The reaction O-TaCl4* + H2 → O-TaHCl3* + HCl (co-reactant's ligand exchange; following O-H* + TaCl5 → O-TaCl4* + HCl; the grafted Ta is bonded to one O and one OH of the surface) on α-cristobalite SiO2(101) with 4.9 single silanols per nm² (1.63 nm² cell) was studied in HSE06-D3(BJ)//r2SCAN+rVV10, where its lowest unoccupied eigenvalue of the final-state slab (E_vac = 0, any gas-phase product removed) equals -3.59 eV.